First-principles data

trigonal ordered Cd$_{0.5}$Hg$_{0.5}$Te (P3m1), (0001) in-plane biaxial strain of +0.5% | Stillinger-Weber (force field) (remark: without LO-TO splitting) | highest zone-center phonon frequency: 197 cm-1
trigonal ordered ZnS$_{0.75}$Se$_{0.25}$ (P3m1), (0001) in-plane biaxial strain of +1% | PET-OMAD-S (machine-learned potential) | volume: 20 Å³/atom
VHfS$_2$Se$_2$, 2D form | PBE (remark: doubtful) | density of states within about 0.2 eV of the Fermi level: 0.471 states/eV per atom
wurtzite Si$_{0.5}$Ge$_{0.5}$ (P6$_3$mc), (0001) in-plane biaxial strain of +3.6% | Tersoff (force field) | volume: 23 Å³/atom
CoPdGe (P-62m), on the lattice of IrPdGe | PBE | mean distance to the nearest neighbour: 2.526 Å | mean distance from the Co site to its 4 nearest neighbours: 2.490 Å
Ge2SiN4 (P21/m), +3% biaxial strain in the (001) plane | LDA | longest distance from N to its first shell of neighbours: 1.865 Å | strain normal to the (001) plane: -2.361 %
rhombohedral Cs$_2$LiCoF$_6$ (R$\bar{3}$m), (0001) in-plane biaxial strain of +2% | PBEsol | volume: 16 Å³/atom
tetragonal ordered Ge$_{2.5}$Si$_{0.5}$N$_4$ (I$\bar{4}$) | PBEsol (remark: doubtful) | hole mass (harmonic mean over directions): 1.410 m_e
MgCd3Zn4O8 (P3m1), -0.5% uniaxial strain along [0001] | PBE | energy relative to the unstrained cell: 0.161 meV/atom | uniaxial stress, positive in tension: -0.624 GPa
tetragonal KLaSn$_2$O$_6$ (P4/mmm) | SevenNet-0+D3(BJ) (machine-learned potential) | bulk modulus: 142 GPa
Ge2SSe, sheet, -1% biaxial strain in its plane | PBE | lowest optical phonon at the zone centre (negative if imaginary): 52.48 cm⁻¹
rhombohedral ordered Mg$_{0.5}$Zn$_{0.5}$O (R3m), uniaxial strain ∥ [11$\bar{2}$0]: +2.4% | PBE | volume: 12 Å³/atom